DFT results

- Co1 Ge1 Sn1 (F-43m), (1 1 0) surface, thickness t = 6.2 Å: DFT-r2SCAN vacuum work function 4.64 eV
- Fe1 Hf5 Mn4 (P4/mmm): DFT-PBEsol volume per atom 15.2 Å3/atom
- Mn2 Ni1 O8, Ru at the Mn position in a sheet, on 1 of 6 sublattice sites: r²SCAN+rVV10 substitution energy 2.22 eV
- Ga1 Ge1 Mn2 (I4mm), (1 1 0) surface, thickness t = 7.7 Å: DFT-HSE06 magnetization M 1.92 μB per atom
- Au2 Fe1 Ni1 (P4mm), neutral Ni-site vacancy, supercell size: 32 atoms: DFT-r2SCAN D(E) averaged from about 0.4 eV below to about 0.4 eV above E_F 0.630 states/eV per atom, spin polarization near the Fermi level -58.72 %, total magnetic moment per cell 29.52 μ_B, highest spin moment of any atom 3.150 μ_B
- gamma-TiAl (P4/mmm), neutral Ti-on-Al antisite, 32-atom cell: DFT-r2SCAN D(E) averaged from about 0.4 eV below to about 0.4 eV above E_F 0.875 states/eV per atom
- N5 Zr4 (C2/m): DFT-r2SCAN unit-cell edge length a 10.78 Å, b lattice parameter 3.224 Å, lattice constant c 8.120 Å
- Ir3 Ni1 Sc4 (I4/mmm), Co at the Ir position (site 1 of 2), on 1 of 12 sublattice sites: r²SCAN+rVV10 (remark: doubtful: it includes the strain energy of another functional's geometry) substitution energy 1.87 eV
- O8 Si2 Sn1 Ti1 (Pmmm): rigid-ion Morse (force field) Hill-averaged shear modulus G_H 97.73 GPa, polycrystalline Young's modulus (Hill) 260.7 GPa, highest Γ-point phonon frequency of the simulation cell 988.7 1/cm, Poisson's ratio (Voigt–Reuss–Hill average) 0.334, longitudinal sound speed in the polycrystalline material 8.889 km s⁻¹, aggregate shear-wave velocity V_S 4.437 km s⁻¹
- hexagonal GeSb4Te7 (P-3m1): DFT-HSE06 computed largest energy gap near the Fermi level 0.545 eV, computed E_gap (HOMO-LUMO) 0.545 eV; vs experimental value: GeSb4Te7 (amorphous): optical gap = 0.5 eV (film, optical transmission)
- P2 Sc1 Ti2 Zr1 (I4mm), (1 0 0) surface, thickness t = 5.5 Å: DFT (LDA) (remark: doubtful: it includes the strain energy of another functional's geometry) E_surf 2.27 J m-2
- Ag1 Cu1 Li2 O4 (Pmm2): HISS (remark: doubtful: it includes the strain energy of another functional's geometry) ΔE_mix vs. Pmmm Cu3AgO4 and Pmmm Li3AgO4 -18.91 meV/atom
- B2 Fe2 Gd1 (I4/mmm): DFT-HSE06 computed band-gap energy 0.00 eV
- Ti2IrSi2 (C2/m), Ru substituting for Ir, 1 in 6: r²SCAN+rVV10 D(E) averaged from about 0.4 eV below to about 0.4 eV above E_F 0.589 states/eV per atom
- Cu2 Ge1 Mn1 S4 (I-42m), Hg at the Cu position, on 1 of 8 sublattice sites: DFT-r2SCAN total magnetic moment per cell 19.02 μ_B, highest spin moment of any atom 4.234 μ_B
- Hf1 Nb1 Te4 (P-3m1), Ta at the Nb position, on 1 of 4 sublattice sites: HSE06+D3(BJ) D(E) averaged from about 0.4 eV below to about 0.4 eV above E_F 0.373 states/eV per atom